Calculated properties

With r2SCAN, we obtain for a Zn atom (bonded to 4 O; to 5 O without the defect; 2.14 Å from the defect) at an O vacancy (charge +2; the missing O was bonded to 1 Ga and 3 Zn; nearest metals Ga at 2.0 Å, Zn at 2.1 Å, Zn at 2.7 Å, Zn at 2.8 Å and Ga at 3.4 Å) in amorphous In-Ga-Zn oxide (In:Ga:Zn = 1:3:6) (remark: such values missed their lab check; a learned potential made the glass; the sign means little, as η is near 1) a C_Q(⁶⁷Zn) of 36.3 MHz and an electric-field-gradient (EFG) asymmetry η of 0.98.
With r2SCAN, we obtain for a Zn atom (bonded to 4 O; 3.86 Å from the defect) at an O vacancy holding one H (charge +1; as H on metal; the missing O was bonded to 1 Ga and 2 Zn; nearest metals Zn at 1.7 Å, Zn at 1.9 Å, Ga at 2.4 Å, Zn at 2.8 Å and Zn at 2.8 Å) in amorphous Ga-Zn-O with Ga:Zn = 1:5 (remark: such values missed their lab check; a learned potential made the glass) a C_Q(⁶⁷Zn) of 13.4 MHz and an electric-field-gradient (EFG) asymmetry η of 0.46.
Calculations on a Zn atom (bonded to 4 O; 2.68 Å from the defect) at interstitial H (charge +1; as a hydroxyl; nearest metals Zn at 2.4 Å, Zn at 2.4 Å, Zn at 2.4 Å, Zn at 2.7 Å and Ga at 2.7 Å) in amorphous Ga-Zn oxide (Ga:Zn = 1:1) with r2SCAN (remark: such values missed their lab check; a learned potential made the glass) yield a C_Q(⁶⁷Zn) of -27.8 MHz and an electric-field-gradient (EFG) asymmetry η of 0.88.
With LAK on r2SCAN geometries, we obtain for a Zn atom (bonded to 4 O; 3.42 Å from the defect) at an O vacancy (charge +2; the missing O was bonded to 4 Zn; nearest metals Zn at 1.9 Å, Zn at 2.0 Å, Zn at 2.1 Å, Zn at 2.9 Å and Zn at 3.3 Å) in amorphous In-Zn oxide (In:Zn = 1:5) (remark: such values missed their lab check; a learned potential made the glass) a C_Q(⁶⁷Zn) of 12.5 MHz.
With LAK on r2SCAN geometries, we obtain for a Zn atom (neighbours O at 1.95, 2.03 and 2.09 Å; H at 1.53 Å; nearest metal Zn at 2.96 Å; 1.53 Å from the defect) at an O vacancy with one H 4.2 Å away (charge -1; as H on metal; the missing O was bonded to 2 In and 1 Zn; the metals nearest to the vacant site are In at 1.6 Å, In at 1.8 Å, Zn at 2.2 Å, Zn at 2.6 Å and In at 3.4 Å) in low-density non-crystalline InGaZnO<sub>4</sub> (mass density 5.24 g/cm³) (remark: such values missed their lab check; a learned potential made the glass; metals trap two of the electrons, and in HSE06 such forms are almost never as stable as charge +1) a C_Q(⁶⁷Zn) of -33.4 MHz and an electric-field-gradient (EFG) asymmetry η of 0.63.
Calculations on a Zn atom (bonded to 5 O; to 4 O without the defect; 2.42 Å from the defect) at interstitial H (charge -1; as a hydroxyl; nearest metals Zn at 2.2 Å, Zn at 2.4 Å, Zn at 2.4 Å, Zn at 2.5 Å and Zn at 2.6 Å) in amorphous Ga-Zn-O with Ga:Zn = 1:2 with HSE06 on r2SCAN geometries (remark: such values missed their lab check; a learned potential made the glass; metals trap two of the electrons, and in HSE06 such forms are almost never as stable as charge +1; includes a lasting rearrangement of the glass) yield a C_Q(⁶⁷Zn) of 16.4 MHz.
Calculations on a Zn atom (bonded to 4 O; 3.43 Å from the defect) at an O vacancy holding two H (charge 0; as two H on metals; the missing O was bonded to 2 Ga and 2 Zn; nearest metals Zn at 1.7 Å, Ga at 2.0 Å, Ga at 2.2 Å, Zn at 2.4 Å and Zn at 3.5 Å) in amorphous Ga-Zn-O with Ga:Zn = 2:1 with r2SCAN (remark: such values missed their lab check; a learned potential made the glass) yield a C_Q(⁶⁷Zn) of 16.4 MHz and an electric-field-gradient (EFG) asymmetry η of 0.47.
With r2SCAN, we obtain for a Zn atom (bonded to 4 O; 2.59 Å from the defect) at interstitial H (charge -1; as H on metal; nearest metals Zn at 1.7 Å, Ga at 1.7 Å, Zn at 2.6 Å, Ga at 3.2 Å and In at 3.3 Å) in amorphous mixed oxide of indium, gallium and zinc in the atomic proportions 1:1:2 (remark: such values missed their lab check; a learned potential made the glass; usually not the lowest form at this charge; includes a lasting rearrangement of the glass) a C_Q(⁶⁷Zn) of 23.1 MHz and an electric-field-gradient (EFG) asymmetry η of 0.14.
Calculations on a Zn atom (with a share of the trapped electrons; neighbours O at 1.99, 2.00 and 2.02 Å; nearest metal Zn at 2.48 Å; 1.78 Å from the defect) at an O vacancy (charge 0; the missing O was bonded to 4 Zn; nearest metals Zn at 1.6 Å, Zn at 1.7 Å, Zn at 1.8 Å, Zn at 2.4 Å and Zn at 3.4 Å) in amorphous In-Zn oxide (In:Zn = 1:2) with LAK on r2SCAN geometries (remark: such values missed their lab check; a learned potential made the glass; the sign means little, as η is near 1) yield a C_Q(⁶⁷Zn) of -5.9 MHz and an electric-field-gradient (EFG) asymmetry η of 0.90.
With r2SCAN with semicore states, we obtain for a Zn atom (bonded to 4 O at 1.96 to 2.00 Å) in amorphous Ga-Zn oxide (Ga:Zn = 5:1) (defect-free, quenched sample 5) (remark: such values missed their lab check; a learned potential made the glass) a C_Q(⁶⁷Zn) of -9.2 MHz.
With LAK on r2SCAN geometries, we obtain for a Zn atom (neighbours O at 1.92, 1.98 and 1.99 Å; H at 1.63 Å; nearest metal In at 3.15 Å; 1.63 Å from the defect) at interstitial H (charge -1; as H on metal; nearest metals Zn at 1.6 Å, In at 1.9 Å, In at 2.3 Å, Zn at 3.0 Å and Zn at 3.5 Å) in amorphous mixed oxide of indium, gallium and zinc in the atomic proportions 3:1:1 (remark: such values missed their lab check; a learned potential made the glass; usually not the lowest form at this charge) a C_Q(⁶⁷Zn) of 17.2 MHz and an electric-field-gradient (EFG) asymmetry η of 0.51.
With LAK on r2SCAN geometries, we obtain for a Zn atom (bonded to 4 O at 1.93 to 2.01 Å) in amorphous In-Zn oxide (In:Zn = 2:1) (defect-free, quenched sample 5) (remark: such values missed their lab check; a learned potential made the glass; the sign means little, as η is near 1) a C_Q(⁶⁷Zn) of -14.0 MHz.
Calculations on a Zn atom (bonded to 4 O and 1 H; to 4 O without the defect; 1.85 Å from the defect) at interstitial H (charge -1; as H on metal; nearest metals In at 1.8 Å, Zn at 1.9 Å, In at 2.8 Å, Zn at 2.9 Å and In at 2.9 Å) in amorphous In-Zn-O with In:Zn = 5:1 with r2SCAN (remark: such values missed their lab check; a learned potential made the glass; usually not the lowest form at this charge) yield a C_Q(⁶⁷Zn) of -14.8 MHz and an electric-field-gradient (EFG) asymmetry η of 0.62.
With LAK on r2SCAN geometries, we obtain for a Zn atom (bonded to 6 O; to 5 O without the defect; 3.45 Å from the defect) at interstitial H (charge -1; as a hydroxyl; nearest metals Ga at 2.3 Å, Zn at 2.5 Å, Zn at 3.0 Å, In at 3.2 Å and Zn at 3.4 Å) in amorphous mixed oxide of indium, gallium and zinc in the atomic proportions 1:3:2 (remark: such values missed their lab check; a learned potential made the glass; metals trap two of the electrons, and in HSE06 such forms are almost never as stable as charge +1; the sign means little, as η is near 1) a C_Q(⁶⁷Zn) of -18.4 MHz.
Calculations on a Zn atom (bonded to 4 O; 3.17 Å from the defect) at an O vacancy with one H 2.6 Å away (charge -1; as H on metal; the missing O was bonded to 3 In and 1 Zn; the metals nearest to the vacant site are In at 1.8 Å, Zn at 2.3 Å, In at 2.3 Å, In at 2.6 Å and Zn at 2.8 Å) in amorphous mixed oxide of indium, gallium and zinc in the atomic proportions 2:1:3 with HSE06 on r2SCAN geometries (remark: such values missed their lab check; a learned potential made the glass; it may ionize in a larger cell; metals trap two of the electrons, and in HSE06 such forms are almost never as stable as charge +1) yield a C_Q(⁶⁷Zn) of 24.3 MHz.
Calculations on a Zn atom (bonded to 5 O at 1.96 to 2.20 Å) in amorphous In-Ga-Zn oxide (In:Ga:Zn = 3:2:1) (defect-free, quenched sample 6) with r2SCAN with semicore states (remark: such values missed their lab check; a learned potential made the glass) yield a C_Q(⁶⁷Zn) of 31.1 MHz.
Calculations on a Zn atom (bonded to 4 O; 3.61 Å from the defect) at interstitial H (charge +1; as a hydroxyl; nearest metals Zn at 2.4 Å, Zn at 2.4 Å, Zn at 2.6 Å, In at 2.6 Å and In at 2.9 Å) in amorphous In-Zn oxide (In:Zn = 1:3) with r2SCAN (remark: such values missed their lab check; a learned potential made the glass) yield a C_Q(⁶⁷Zn) of 23.3 MHz and an electric-field-gradient (EFG) asymmetry η of 0.29.
With r2SCAN, we obtain for a Zn atom (bonded to 4 O; 3.05 Å from the defect) at an O vacancy holding one H (charge -1; as H on metal; the missing O was bonded to 1 In, 1 Ga and 1 Zn; nearest metals Zn at 1.5 Å, Ga at 1.8 Å, In at 2.0 Å, Ga at 2.7 Å and Zn at 3.5 Å) in amorphous In-Ga-Zn oxide (In:Ga:Zn = 2:1:1) (remark: such values missed their lab check; a learned potential made the glass; the structure isn't a minimum in HSE06; it may ionize in a larger cell; metals trap two of the electrons, and in HSE06 such forms are almost never as stable as charge +1) a C_Q(⁶⁷Zn) of 21.5 MHz and an electric-field-gradient (EFG) asymmetry η of 0.31.
Calculations on a Zn atom (bonded to 4 O at 1.94 to 2.12 Å) in amorphous mixed oxide of indium, gallium and zinc in the atomic proportions 1:1:4 (pristine structure from quench run 5) with r2SCAN with semicore states (remark: such values missed their lab check; a learned potential made the glass; the sign means little, as η is near 1) yield a C_Q(⁶⁷Zn) of -13.6 MHz.
Calculations on a Zn atom (bonded to 4 O; 3.93 Å from the defect) at an O vacancy holding one H (charge -1; as H on metal; the missing O was bonded to 2 In and 1 Ga; nearest metals Zn at 1.6 Å, Ga at 1.7 Å, In at 2.3 Å, In at 2.5 Å and In at 3.7 Å) in amorphous In-Ga-Zn oxide (In:Ga:Zn = 1:2:1) with HSE06 on r2SCAN geometries (remark: such values missed their lab check; a learned potential made the glass; metals trap two of the electrons, and in HSE06 such forms are almost never as stable as charge +1) yield a C_Q(⁶⁷Zn) of 18.6 MHz.
With LAK on r2SCAN geometries, we obtain for a Zn atom (neighbours O at 1.94, 1.98 and 2.01 Å; H at 1.71 Å; nearest metal Zn at 3.01 Å; 1.71 Å from the defect) at an O vacancy holding two H (charge +2; as one H on metal and a hydroxyl; the missing O was bonded to 4 Zn; nearest metals Zn at 1.9 Å, Zn at 1.9 Å, Zn at 2.0 Å, Zn at 2.0 Å and Ga at 3.6 Å) in amorphous mixed oxide of indium, gallium and zinc in the atomic proportions 5:1:6 (remark: such values missed their lab check; a learned potential made the glass) a C_Q(⁶⁷Zn) of -12.8 MHz and an electric-field-gradient (EFG) asymmetry η of 0.13.
With LAK on r2SCAN geometries, we obtain for a Zn atom (bonded to 4 O at 1.91 to 2.03 Å) in amorphous mixed oxide of indium, gallium and zinc in the atomic proportions 2:3:1 (pristine structure from quench run 6) (remark: such values missed their lab check; a learned potential made the glass) a C_Q(⁶⁷Zn) of 13.2 MHz.
Calculations on a Zn atom (bonded to 4 O at 1.91 to 2.01 Å) in amorphous mixed oxide of indium, gallium and zinc in the atomic proportions 1:4:1 (pristine structure from quench run 3) with LAK on r2SCAN geometries (remark: such values missed their lab check; a learned potential made the glass) yield a C_Q(⁶⁷Zn) of -16.3 MHz.